Computed values

Within r2SCAN ΔSCF, a Zn atom (with a share of the trapped electrons; neighbours O at 1.91, 2.00 and 2.35 Å; nearest metal Zn at 2.31 Å; 2.58 Å from the defect) at interstitial H (charge -1; as a hydroxyl; nearest metals Ga at 2.5 Å, Zn at 2.5 Å, Zn at 2.5 Å, Zn at 2.6 Å and Ga at 2.7 Å) in amorphous Ga-Zn-O with Ga:Zn = 2:1 (remark: not checked against measurements; a learned potential made the glass; metals trap two of the electrons; includes a lasting rearrangement of the glass; without the cell's charged background, about 0.2 eV higher per unit of positive charge) is found to have a core-electron binding energy shift ΔCEBE of Zn 2p from the Zn mean in the defect-free film of -0.61 eV.
A Zn atom (with a share of the trapped electrons; neighbours O at 1.92, 2.04 and 2.37 Å; nearest metal Ga at 2.51 Å; 3.38 Å from the defect) at interstitial H (charge -1; as a hydroxyl; nearest metals Zn at 2.5 Å, Ga at 2.5 Å, Zn at 2.5 Å, Ga at 2.6 Å and Ga at 3.0 Å) in amorphous Ga-Zn-O with Ga:Zn = 1:1 was studied in HSE06 ΔSCF on r2SCAN geometries (remark: not checked against measurements; a learned potential made the glass; metals trap two of the electrons; includes a lasting rearrangement of the glass; without the cell's charged background, about 0.2 eV higher per unit of positive charge), where its core-electron binding energy shift ΔCEBE of Zn 2p from the Zn mean in the defect-free film equals -0.09 eV.
A Zn atom (neighbours O at 1.97, 2.00 and 2.06 Å; H at 1.63 Å; nearest metal Zn at 2.89 Å; 1.63 Å from the defect) at an O vacancy with one H 3.4 Å away (charge -1; as H on metal; the missing O was bonded to 4 Zn; the metals nearest to the vacant site are In at 1.8 Å, Zn at 1.9 Å, Zn at 1.9 Å, Zn at 2.7 Å and Zn at 3.1 Å) in amorphous In-Zn-O with In:Zn = 1:3 was studied in HSE06 ΔSCF on r2SCAN geometries (remark: not checked against measurements; a learned potential made the glass; it may ionize in a larger cell; metals trap two of the electrons, and in HSE06 such forms are almost never as stable as charge +1; without the cell's charged background, about 0.2 eV higher per unit of positive charge), where its core-electron binding energy shift ΔCEBE of Zn 2p from the Zn mean in the defect-free film equals 0.26 eV.
A Zn atom (with a share of the trapped electrons; neighbours O at 1.96, 1.99 and 2.07 Å; nearest metal Zn at 2.43 Å; 3.03 Å from the defect) at interstitial H (charge -1; as a hydroxyl; nearest metals Zn at 2.2 Å, Zn at 2.4 Å, Zn at 2.4 Å, Zn at 2.4 Å and Zn at 2.8 Å) in amorphous Ga-Zn-O with Ga:Zn = 1:5 was studied in LAK ΔSCF on r2SCAN geometries (remark: not checked against measurements; a learned potential made the glass; it may ionize in a larger cell; metals trap two of the electrons, and in HSE06 such forms are almost never as stable as charge +1; includes a lasting rearrangement of the glass; without the cell's charged background, about 0.2 eV higher per unit of positive charge), where its core-electron binding energy shift ΔCEBE of Zn 2p from the Zn mean in the defect-free film equals -0.71 eV.
Within LAK ΔSCF on r2SCAN geometries, a Zn atom (with a share of the trapped electrons; neighbours O at 1.96 and 2.06 Å; H at 2.23 Å; nearest metal Ga at 2.41 Å; 1.56 Å from the defect) at an O vacancy holding one H (charge -1; as H on metal; the missing O was bonded to 2 Ga and 1 Zn; nearest metals Zn at 1.6 Å, Ga at 1.7 Å, Ga at 1.9 Å, Ga at 3.2 Å and Ga at 3.2 Å) in amorphous In-Ga-Zn oxide (In:Ga:Zn = 1:4:1) (remark: not checked against measurements; a learned potential made the glass; metals trap two of the electrons, and in HSE06 such forms are almost never as stable as charge +1; without the cell's charged background, about 0.2 eV higher per unit of positive charge) is found to have a core-electron binding energy shift ΔCEBE of Zn 2p from the Zn mean in the defect-free film of 0.38 eV.
Within HSE06 ΔSCF on r2SCAN geometries, a complex of a Si-on-Ga substitution and a Zn-on-Ga substitution (SiGa–ZnGa) in CuAu-I ordered In0.5Ga0.5As (P-4m2) (In and Ga in alternate (001) planes (the real alloy is mostly random), charge 0, atom: Zn with 4 As at 2.46 to 2.53 Å, part of the defect) (remark: such values missed their lab check, which had only other elements; one k-point can split like atoms by about 0.3 eV) is found to have a ΔE_B(Zn 2p) relative to Zn_Ga (q = -1) of 0.29 eV.
A Zn atom (bonded to 3 O at 1.90 to 1.92 Å; 2.7 Å from the defect's centre; 1.7 Å into the amorphous InGaZnO4 from the interface) at an O vacancy with added S (charge +6; 2.3 Å into the amorphous InGaZnO4 from the interface) in a stack of amorphous Al2O3 on an amorphous InGaZnO4 substrate was studied in HSE06 ΔSCF (remark: atoms' shifts narrowly missed their lab check; one small model of the interface; includes a wider rearrangement of the stack; an unsure alignment; atoms move off their sites; the passivant doesn't stay bonded at the defect), where its Zn 2p core-electron binding energy shift (ΔCEBE), zeroed at the interior average of the amorphous InGaZnO4 film without the defect equals 1.69 eV.
Within PBEsol ΔSCF on HSE06 geometries, a Zn atom (bonded to 4 O at 1.90 to 2.12 Å; 2.1 Å from the defect's centre; 5.5 Å into the amorphous In3GaZn2O8 from the interface) at an O vacancy (charge +2; 4.0 Å into the amorphous In3GaZn2O8 from the interface) in a stack of amorphous HfO2 on an amorphous In3GaZn2O8 substrate (remark: atoms' shifts narrowly missed their lab check; one small model of the interface; atoms move off their sites; the defect has rebonded away from its first site) is found to have a Zn 2p core-electron binding energy shift (ΔCEBE), zeroed at the interior average of the amorphous In3GaZn2O8 film without the defect of 0.52 eV, an initial-state part of ΔE_B(Zn 2p) w.r.t. the mean E_B of interior sites in amorphous In3GaZn2O8 with the defect absent of 0.54 eV and a Zn 2p final-state shift, referenced to the mean peak position in the interior of the pristine amorphous In3GaZn2O8 of -0.02 eV.
Within HSE06 ΔSCF on r2SCAN geometries, the metal atom (of those within 4 Å) whose 1s level changes most at an O vacancy (charge +2) in amorphous InGaZnO_x (In/Ga/Zn molar ratio 1/1/2) (remark: not checked against measurements; a learned potential made the glass; without the cell's charged background, about 0.2 eV higher per unit of positive charge; some sites include a lasting rearrangement of the glass) is found to have an average Zn 2p chemical shift at 22 zinc sites from the mean zinc binding energy in the defect-free film of 0.77 eV, a Zn 2p CLS (min. of 22 Zn sites, site BE minus average Zn BE in the defect-free film) of -0.13 eV, a shift in Zn 2p core-electron binding energy (ΔCEBE) from the Zn average of the film without defects, maximum of 22 zinc sites of 1.08 eV, an average Zn 2p chemical shift for zinc bonded to 3 O (18 sites, relative to the mean zinc binding energy in the defect-free film) of 0.84 eV and an average Zn 2p chemical shift for zinc bonded to 4 O (3 sites, relative to the mean zinc binding energy in the defect-free film) of 0.49 eV.
Within LAK ΔSCF on r2SCAN geometries, a Zn atom (with a share of the trapped electrons; neighbours O at 1.97, 2.03 and 2.11 Å; nearest metal In at 2.71 Å; 2.46 Å from the defect) at an O vacancy holding one H (charge -1; as H on metal; the missing O was bonded to 1 Ga and 3 Zn; nearest metals Zn at 1.7 Å, Ga at 2.1 Å, Zn at 2.5 Å, Zn at 2.8 Å and In at 2.8 Å) in amorphous InGaZnO_x (In/Ga/Zn molar ratio 2/1/2) (remark: not checked against measurements; a learned potential made the glass; it may ionize in a larger cell; metals trap two of the electrons, and in HSE06 such forms are almost never as stable as charge +1; without the cell's charged background, about 0.2 eV higher per unit of positive charge) is found to have a core-electron binding energy shift ΔCEBE of Zn 2p from the Zn mean in the defect-free film of 0.17 eV.
Within HSE06 ΔSCF on r2SCAN geometries, Ge on Zn's site in zinc-blende ZnSe (F-43m) (charge +2, atom: Zn with 4 Se at 2.42 to 2.57 Å, 4.1 Å from the defect) (remark: such values missed their lab check, which had only other elements) is found to have a binding-energy shift of the Zn 2p photoemission peak from its position in the defect-free material of 0.77 eV.
A Zn atom (with a share of the trapped electrons; neighbours O at 1.90, 2.03 and 2.15 Å; nearest metal Ga at 2.41 Å; 1.73 Å from the defect) at an O vacancy (charge 0; the missing O was bonded to 2 In, 1 Ga and 1 Zn; nearest metals Zn at 1.7 Å, Ga at 2.0 Å, In at 2.4 Å, In at 2.6 Å and Ga at 3.2 Å) in amorphous In-Ga-Zn oxide (In:Ga:Zn = 4:1:1) was studied in r2SCAN ΔSCF (remark: not checked against measurements; a learned potential made the glass), where its core-electron binding energy shift ΔCEBE of Zn 2p from the Zn mean in the defect-free film equals 0.29 eV.
Within PBEsol ΔSCF on r2SCAN geometries, a complex of a Si-on-Ga substitution and a Zn-on-Ga substitution (SiGa–ZnGa) in gallium phosphide (charge 0, atom: Zn with 4 P at 2.34 to 2.39 Å, part of the defect) (remark: such values missed their lab check, which had only other elements; one k-point can split like atoms by about 0.3 eV) is found to have a ΔE_B(Zn 2p) relative to Zn_Ga (q = -1) of 0.33 eV.
The nearest metal to an H on metal at an O vacancy holding one H (charge +1) in amorphous In-Ga-Zn oxide (In:Ga:Zn = 1:2:1) was studied in HSE06 ΔSCF on r2SCAN geometries (remark: not checked against measurements; a learned potential made the glass; without the cell's charged background, about 0.2 eV higher per unit of positive charge; some sites include a lasting rearrangement of the glass), where its Zn 2p CLS (min. of 4 Zn sites, site BE minus average Zn BE in the defect-free film) equals -0.28 eV and its shift in Zn 2p core-electron binding energy (ΔCEBE) from the Zn average of the film without defects, maximum of 4 zinc sites equals 0.57 eV.
A Zn atom (neighbours O at 1.88, 1.93 and 1.99 Å; nearest metal Zn at 2.73 Å; 3.28 Å from the defect) at an O vacancy (charge +2; the missing O was bonded to 2 Ga and 1 Zn; nearest metals Ga at 1.8 Å, Zn at 1.9 Å, Ga at 2.7 Å, In at 3.1 Å and Zn at 3.1 Å) in amorphous In-Ga-Zn oxide (In:Ga:Zn = 1:3:6) was studied in r2SCAN ΔSCF (remark: not checked against measurements; a learned potential made the glass; without the cell's charged background, about 0.2 eV higher per unit of positive charge), where its core-electron binding energy shift ΔCEBE of Zn 2p from the Zn mean in the defect-free film equals 0.97 eV.
Within LAK ΔSCF on r2SCAN geometries, a Zn atom (neighbours O at 1.93, 1.95, 1.97 and 2.06 Å; nearest metal Zn at 2.98 Å; 2.24 Å from the defect) at an O vacancy (charge +2; the missing O was bonded to 1 Ga and 3 Zn; nearest metals Ga at 1.8 Å, Zn at 2.2 Å, Zn at 2.3 Å, Zn at 2.3 Å and Zn at 3.1 Å) in amorphous Ga-Zn-O with Ga:Zn = 1:2 (remark: not checked against measurements; a learned potential made the glass; without the cell's charged background, about 0.2 eV higher per unit of positive charge) is found to have a core-electron binding energy shift ΔCEBE of Zn 2p from the Zn mean in the defect-free film of 0.54 eV.
A Zn atom (bonded to 4 O at 1.93 to 2.15 Å; 3.7 Å from the defect's centre; 1.1 Å into the amorphous InGaZnO4 from the interface) at an O vacancy with added H (charge +3; 2.4 Å into the amorphous InGaZnO4 from the interface) in a stack of model 2 of the amorphous SiO2/amorphous InGaZnO4 heterostructure was studied in PBEsol ΔSCF on HSE06 geometries (remark: atoms' shifts narrowly missed their lab check; one small model of the interface; includes a wider rearrangement of the stack; an unsure alignment; atoms move off their sites; the passivant doesn't stay bonded at the defect), where its Zn 2p core-level shift relative to the same atom in the defect-free structure equals 0.08 eV, its Zn 2p binding-energy shift excluding final-state screening, vs. the same atom with no defect equals 0.01 eV and its Zn 2p chemical shift due to final-state effects, relative to the same atom in the defect-free system equals 0.07 eV.
A Zn atom (neighbours O at 1.91 and 1.93 Å; H at 1.64 Å; nearest metal Zn at 2.57 Å; 1.64 Å from the defect) at an O vacancy with one H 2.9 Å away (charge -1; as H on metal; the missing O was bonded to 4 Zn; the metals nearest to the vacant site are Zn at 1.1 Å, Zn at 1.6 Å, Zn at 2.2 Å, Zn at 3.2 Å and Zn at 3.3 Å) in amorphous InGaZnO_x (In/Ga/Zn molar ratio 1/1/4) was studied in HSE06 ΔSCF on r2SCAN geometries (remark: not checked against measurements; a learned potential made the glass; metals trap two of the electrons, and in HSE06 such forms are almost never as stable as charge +1; includes a lasting rearrangement of the glass; without the cell's charged background, about 0.2 eV higher per unit of positive charge), where its core-electron binding energy shift ΔCEBE of Zn 2p from the Zn mean in the defect-free film equals 0.26 eV.
Within LAK ΔSCF on r2SCAN geometries, a Zn atom (with a share of the trapped electrons; neighbours O at 1.94, 1.95 and 2.00 Å; nearest metal In at 2.61 Å; 3.31 Å from the defect) at interstitial H (charge -1; as a hydroxyl; nearest metals In at 2.5 Å, In at 2.6 Å, In at 2.8 Å, In at 2.9 Å and In at 3.3 Å) in amorphous In-Zn oxide (In:Zn = 1:2) (remark: not checked against measurements; a learned potential made the glass; metals trap two of the electrons, and in HSE06 such forms are almost never as stable as charge +1; includes a lasting rearrangement of the glass; without the cell's charged background, about 0.2 eV higher per unit of positive charge) is found to have a core-electron binding energy shift ΔCEBE of Zn 2p from the Zn mean in the defect-free film of -0.06 eV.
A complex of a Si-on-Ga substitution and a Zn-on-Ga substitution (SiGa–ZnGa) in gallium arsenide (charge 0, atom: Zn with 4 As at 2.43 to 2.48 Å, part of the defect) was studied in HSE06 ΔSCF on r2SCAN geometries (remark: such values missed their lab check, which had only other elements; one k-point can split like atoms by about 0.3 eV), where its ΔE_B(Zn 2p) relative to Zn_Ga (q = -1) equals 0.30 eV.